First-principles data

Compound	Symmetry	Case	Functional	Remark	Cleavage energy [J/m²]
NbSeTe	P63mc	sheet, number of layers: 2	rev-vdW-DF2	-	0.4
SbGaSe2Te	Cm	sheet, 2 layers	PBE+D3(BJ)	-	0.4
2H-WSSe	P63mc	sheet, 4 layers	PET-MAD-S 1.6+D3(BJ) (machine-learned potential)	-	0.5
HfPtSe2Te2	Pm	sheet, 1 layer	LDA	-	0.4
BiSbSe2Te	C2/m	sheet, number of layers: 2	MACE-MPA-0+D3(BJ) (machine-learned potential)	-	0.4
NbW2S5Se	Cm	sheet, number of layers: 2	PBE+D3(BJ)	-	0.6
HfZrS4	P2/m	sheet, 2 layers	PBE+D3(BJ)	-	0.4
Sc2SeTe2	R-3m	sheet, 1 layer thick	LDA	-	0.3
BN	P-6m2	sheet, 3 layers	r2SCAN+rVV10	-	0.4
NaSbSeTe	Pmn21	sheet, 1 layer	SevenNet-0+D3(BJ) (machine-learned potential)	doubtful	0.6
Cd2ZnCl6	C2/m	sheet, 1 layer	PET-OMat-S+D3(BJ) (machine-learned potential)	-	0.2
PtPBr	P3m1	sheet, number of layers: 5	PET-OMat-S (machine-learned potential)	doubtful: it includes the strain energy of another functional's geometry	-0.2